DFT results

| formula | space group | system | method | result |
|---|---|---|---|---|
| Zr6In2N | P4/mmm | -1% uniaxial strain along [110] | r²SCAN | volume 20.1 Å³ per atom |
| Lu2AsO2 | I4/mmm, No. 139 | - | HSEsol | volume 16.8 Å³ per atom |
| Sc6AlSn | P4/mmm | - | MACE-MPA-0 (machine-learned potential) | volume 22.6 Å³ per atom |
| TaMoRuNi5 | Pmm2, No. 25 | - | r2SCAN-L | density of states within about 0.2 eV of the Fermi level 1.176 states/eV per atom |
| MgZr3Ir2NiZn2 | Amm2 | - | r²SCAN | volume 17.0 Å³ per atom |
| CaLaIn4 | F-43m | - | PBEsol | volume 26.2 Å³ per atom |
| NaVBr6 | F-43m, No. 216 | - | evGW@r2SCAN | computed band gap 2.71 eV |
| Pd3S | Cmcm, No. 63 | (010) plane strained biaxially by -2% | HSE06 | density of states within about 0.2 eV of the Fermi level 0.192 states/eV per atom |